First-principles data

Within DFT (r2SCAN), Sn2Pd9Y [P4/mmm, no. 123] is found to have a mean interband ε2 from 800 to 2500 nm of 41.
Rb2NaBAs2 [C2/m] was studied in r²SCAN + SOC, where its r2SCAN gap with the coupling equals 1.89 eV.
Within DFT (r2SCAN), CoInAs [Pmn21] is found to have a reflectance (450 nm) of 54 %, a reflectance (550 nm) of 53 %, a reflectance (633 nm) of 53 % and a reflectance (650 nm) of 53 %.
GaCo5Sc5 [Cmcm, no. 63] was studied in DFT (r2SCAN), where its nearest neighbours (Co–Co) equals 2.16 Å, its nearest neighbours (Co–Ga) equals 2.44 Å and its nearest neighbours (Sc–Co) equals 2.62 Å.
Fe3Mo [Pm-3n, no. 223] was studied in DFT (r2SCAN), where its net magnetic moment equals 1.47 μB per atom.
Within DFT (r2SCAN), Ta4CSe5 [C2/m, no. 12] is found to have a bulk modulus of 69 GPa.
SnCr2Na2Se6 [C2/m, no. 12] was studied in DFT (r2SCAN), where its mean Bader basin volume (Na) equals 9.9 Å³, its mean Bader basin volume (Cr) equals 10.8 Å³, its mean Bader basin volume (Sn) equals 16.5 Å³ and its mean Bader basin volume (Se) equals 33.2 Å³.
Within DFT (r2SCAN), BaPdCuSb2 [P4/nmm] is found to have a wavelength (dip in reflectance) of 550 nm and a reflectance (dip in reflectance) of 31 %.